Simulation summary

PtNi2Cu3Al6 (I4mm); HSE12s; B0 146 GPa
Pd6Ga8Al (R-3); PBEsol; B0 124 GPa
InGa4Sb5 (Imm2); SevenNet-l3i5 (machine-learned potential); B0 27 GPa
In3Ga3As2Sb4 (Cm); SevenNet-l3i5 (machine-learned potential); B0 40 GPa
bcc tantalum; optB88-vdW; B0 197 GPa [expt.: bulk modulus 200 GPa (bcc)]
Nb3N2 (R-3c); PBEsol; B0 294 GPa
Zr5Ti3Cd4Au4 (Pm); PET-OMat-S (machine-learned potential); B0 99 GPa
Ta3Nb2Fe (Cmmm); PBEsol; B0 207 GPa
ordered Na0.125Li0.875 (Im-3m); WC; B0 12 GPa
ordered W0.5Mo0.5Pt2 (P4/mmm); EAM (force field); B0 198 GPa
BaHg2Ga3 (P6/mmm); PET-MAD-S 1.6 (machine-learned potential); B0 43 GPa
In2GaTe3 (C2/m); MACE-MPA-0 (machine-learned potential); B0 37 GPa
Pt3TeSe5 (R3); rVV10; B0 53 GPa
Mo2PtC (P-3m1); PET-OMAD-S (machine-learned potential); B0 269 GPa
NbMo4WCN5 (Pm); PET-MAD-S 1.6 (machine-learned potential); B0 262 GPa
SrAg3Ga2 (C2/m); PBEsol; B0 64 GPa
BaZn2Al4Ga (Immm); PET-MAD-S 1.6 (machine-learned potential); B0 61 GPa
Fe2Pd5Pt (I4/mmm); EAM (force field); B0 196 GPa
Sc5Bi4Se (I4/mmm); MACE-MPA-0 (machine-learned potential); B0 60 GPa
RhNi2Zn3 (P4/mmm); PBEsol; B0 181 GPa
ZrTi3C2Se2 (P3m1); PBEsol; B0 172 GPa
CsNaPH (P3m1); PBEsol; B0 16 GPa
Ti6CoS2 (P-62m); r2SCAN; B0 157 GPa
Ag2HgGeS2Se2 (Fmm2); PBEsol; B0 60 GPa
NbMoAs3 (Cm); PET-OMAD-S (machine-learned potential); B0 112 GPa
Y2Cu2Te (P-6m2); PBEsol; B0 78 GPa
Ta4ReWMn2 (Pmm2); r2SCAN; B0 262 GPa
Co2AuAgSn4 (C2/m); r2SCAN; B0 105 GPa
Hf3Zr5Au8In4 (Amm2); MACE-MPA-0 (machine-learned potential); B0 126 GPa
MgCd3TeSe3 (R3m); PBEsol; B0 47 GPa
Sr4Zn (I4/mmm); HSE06; B0 15 GPa
Rb2ThPbS4 (P2/m); MACE-MPA-0 (machine-learned potential); B0 33 GPa